First-principles data

Calculations on the reaction O-H* + Mo(NtBu)2(NMe2)2 → O-Mo(NtBu)(NHtBu)(NMe2)2* (addition across a double bond) on α-cristobalite SiO2(101) with 4.9 single silanols per nm² (1.63 nm² cell) with transition-state theory on HSE06-D3(BJ)//r²SCAN+rVV10 (remark: not checked against measurements) yield a log k (base 10, s⁻¹) referenced to the adsorbed state, T = 100 °C of 8.1, a log k (base 10, s⁻¹) referenced to the adsorbed state, T = 200 °C of 9.1, a log k (base 10, s⁻¹) referenced to the adsorbed state, T = 300 °C of 9.7 and a log k (base 10, s⁻¹) referenced to the adsorbed state, T = 400 °C of 10.1.
Calculations on the reaction O-H* + AlCl3 → O-AlCl2* + HCl (first ligand exchange) on Si(100)-(2×1) fully terminated by H–Si–Si–OH dimers, all oriented the same way along the row (in-plane supercell area of 1.18 nm²) with transition-state theory on RPBE//r²SCAN+rVV10 (remark: r2SCAN+rVV10 missed its lab check on barriers) yield a decadic logarithm of the unimolecular rate constant (s⁻¹) for reaction of the adsorbed complex at 100 °C of 3.3, a decadic logarithm of the unimolecular rate constant (s⁻¹) for reaction of the adsorbed complex at 200 °C of 5.3, a decadic logarithm of the unimolecular rate constant (s⁻¹) for reaction of the adsorbed complex at 300 °C of 6.6 and a decadic logarithm of the unimolecular rate constant (s⁻¹) for reaction of the adsorbed complex at 400 °C of 7.5.
Calculations on the reaction SiH3* → SiH2* + H* (decomposition of an adsorbed fragment; the group's H moves to a surface Si atom that is three or more bonds from its site, and its Si atom bonds to a surface Ge atom that is bonded to its site) at the two atoms of one dimer (Si-SiH3 and Ge-H) on (001)-(2×1) surface of Si, clean away from the reaction site (A = 2.36 nm² per surface cell) with transition-state theory on HSE06-D3(BJ)//r²SCAN+rVV10 (remark: r2SCAN+rVV10 missed its lab check on barriers; a bare dimer is flat rather than buckled in some state; a lower path may exist; a spin crossing wasn't calculated; a structure isn't fully relaxed; its electronic state is in doubt) yield a log10 of the rate coefficient for crossing the barrier, in s⁻¹, at 400 °C of 4.9, a log10 of the rate coefficient for crossing the barrier, in s⁻¹, at 600 °C of 6.6, a log10 of the rate coefficient for crossing the barrier, in s⁻¹, at 800 °C of 7.7 and a log10 of the rate coefficient for crossing the barrier, in s⁻¹, at 1000 °C of 8.5.